First-principles data

When a (001)-oriented rocksalt vanadium(IV) carbide surface (space group Fm-3m, #225) (16.5-Å-thick slab) is calculated with r2SCAN, the E_vac − E_F is 4.25 eV. Experiment gives VC (Fm-3m) a work function of 3.85 eV (298 K). We ran SevenNet-l3i5 (machine-learned potential) on the (010) surface of HfTiSi4 (space group Amm2) (7.2 Å film) and found that its surface energy σ is 2.00 J/m^2.